compound, symmetry, theory, calculated absorption onset relative to the band gap [eV], direct absorption edge (α = 10 μm⁻¹) [eV], optical absorption coefficient for vertical transitions at a wavelength of 589 nm [per μm], limiting efficiency of a 0.5-micrometre-thick solar cell based on the direct absorption spectrum [%]
Rb2ScNpSe4, P2/m, r2SCAN+rVV10 shifted to the HSE06 gap, 0.02, 2.17, 3.0, 27.0
francium rubidium gold phosphide (FrRbAu4P2), I-4m2, r2SCAN+rVV10 shifted to the HSE06 gap, 0.00, 1.91, 20, 30.5